Computed values

## beta-Si3N4 [P63/m], interstitial Rh, net spin 0 μB at charge -1 and 1 μB at charge -2
HSE results
remark: one charge is never the lowest (negative U); such barriers missed their lab check, and real ones can be far lower
classical electron trapping barrier from configuration-coordinate potential energy curves, defect charge -1 before capture: 0.16 eV